DFT results

| compound | space group | system | theory | remark | DOS near E_F (about ±0.4 eV) [states/eV per atom] |
|---|---|---|---|---|---|
| hexagonal LaMgSn | P6₃/mmc, hexagonal | neutral V_Mg center, calculated in a cell of 36 atoms | r2SCAN | - | 0.501 |
| Mg2Nb16C9 | C2/m | close pair | HSE06 | - | 0.385 |
| tetragonal ordered ScTe₀.₅Se₀.₅ | P4/mmm, tetragonal | - | LDA | - | 0.770 |
| Hf3Te2 | I4/mmm | Ti substituting for Hf (10-fold site), 3.7% Ti | LDA | - | 0.634 |
| rhombohedral CSV₂ | R-3m, rhombohedral | Se_S center, substitution level 1/7 | HISS | - | 0.343 |
| rhombohedral P₃Te₄Y₈Zn | R-3m, rhombohedral | - | optB88-vdW | - | 0.445 |
| tetragonal Pt₃RhZn₄ | P4/mmm, tetragonal | Ga_Zn center, substitution level 1/16 | HSE06 | doubtful: the cells may differ in a second way, such as a distortion that only some of them made, so their differences needn't come from the stated change | 0.205 |
| tetragonal Au₅Ga₂LaSn | P4/mmm, tetragonal | - | r2SCAN | - | 0.379 |
| monoclinic Al₈LuMn₄ | C2/m, monoclinic | - | SCAN+rVV10 | - | 0.566 |
| tetragonal Al₅Ca₂Ga₂ | P4/mmm, tetragonal | - | TM | - | 0.331 |
| rhombohedral BiFe₂O₆Sn | R3, rhombohedral | neutral Bi_Sn center, calculated in a cell of 40 atoms | r2SCAN | not the ground state; doubtful: the run may have ended in a false, metastable or unconverged electronic or spin state | 0.307 |
| monoclinic S₂Sc₆SeTe₃ | C2/m, monoclinic | Cl_S center, 16.7% Cl doping | LDA | - | 0.471 |